Simulation summary

crystal	space group	method	remark	formation energy [eV per atom]
TiPdZnIn	#216	r²SCAN	-	-0.38
RuPtAgAl	#216	PBEsol	-	-0.15
Mg$_2$ZrPd	#123	PBEsol	-	-0.28
ordered CuS$_{0.4}$Se$_{0.2}$Te$_{0.4}$	#160	HSE06	-	-0.05
Fe$_5$Ge	#164	revTPSS	doubtful: it includes the strain energy of another functional's geometry	-0.12
Ti3Cu4Sn2	P-62m	MACE-MPA-0 (machine-learned potential)	-	-0.12
In2BiSbS6	Pmn21	PBEsol+D3	doubtful: it includes the strain energy of another functional's geometry	-0.62
ordered W$_{0.5}$Mo$_{0.5}$S$_{1.75}$Se$_{0.25}$	#156	LDA	doubtful: it includes the strain energy of another functional's geometry	-1.02
vacancy-ordered double perovskite rubidium hexabromostannate	#225	PBEsol	-	-1.38
W$_3$S$_5$Te	#8	rVV10	-	-0.73
Ca$_6$HfSe$_7$S	#107	LDA	-	-1.97
In$_3$Sn	#221	WC	-	0.00